antiperovskite Ni3InN was studied in PBEsol, where its volume per atom equals 11.2 Å^3/atom.